## Pd$_4$PtAg$_4$ [No. 139]
LDA results
density of states within about 0.4 eV of the Fermi energy: 0.708 states/eV per atom

## Mg$_2$HfGe$_3$O$_{10}$ [No. 8]
r2SCAN results
atomic volume: 11.3 Å³/atom

## Pb$_2$CdSSe$_2$ [No. 164]
PBEsol results
conduction-band effective mass: 0.13 m_e

## V$_3$C$_2$N [No. 12]
r2SCAN results
atomic volume: 8.8 Å³/atom